Within r2SCAN, Ti3Pb (space group P63/mmc) is found to have a volume per atom of 19 Å³ per atom.
Ti9GeO20 (space group C2/m) was studied in r2SCAN, where its volume per atom equals 10 Å³ per atom.